First-principles data

Q: What does r2SCAN+rVV10 with HSE06 band edges give for zinc blende-structured BN(110) with a CoAl(110) overlayer?
A: The n-type Schottky barrier height is 3.05 eV.

Q: What does r2SCAN+rVV10 with HSE06 band edges give for polar orthorhombic hafnia-structured HfO₂(110) with a Ti(0001) overlayer?
A: The n-type Schottky barrier height is 1.66 eV.

Q: What does r2SCAN with HSE06 band edges give for the ZrB₂–AlGaAs₂(001) interface (remark: this method failed a lab check: a barrier's change between two contacts on one III–V crystal; this method failed a lab check: a barrier's change between two nitrides or other such compounds on Si or Ge)?
A: The n-type Schottky barrier height is 0.56 eV and the p-type Schottky barrier height is 1.18 eV.

Task: estimate the r2SCAN with hybrid band edges result for a-Al₂Ti₂O₇ in contact with SiGe₃ (remark: a learned potential made the glass; this method failed its lab check).
Answer: conduction-band offset ΔE_c (Al₂Ti₂O₇ relative to SiGe₃) 1.042 eV and valence-band offset ΔE_v (hole barrier) 3.712 eV

Task: estimate the r2SCAN with HSE06 band edges result for AuSn on ZnO(10-10) (remark: this method failed its lab check).
Answer: n-type Schottky barrier height -0.11 eV and p-type Schottky barrier height 2.61 eV

Task: estimate the r2SCAN+rVV10 with HSE06 band edges result for Pm-3m RuAl(110) on Pmmn CrSBr(001) (remark: this method failed a lab check: a barrier's change between two metals on one substrate).
Answer: n-type Schottky barrier height 0.36 eV and p-type Schottky barrier height 1.37 eV

Task: estimate the r2SCAN+rVV10 with HSE06 band edges result for corundum-structured In₂O₃(112̄0) with an Ir(001) overlayer.
Answer: n-type Schottky barrier height -0.03 eV

Q: What does r2SCAN with HSE06 band edges give for Ta5Sb4 on AlGaAs2(110) (remark: this method failed its lab check)?
A: The n-type Schottky barrier height is 1.13 eV and the p-type Schottky barrier height is 0.61 eV.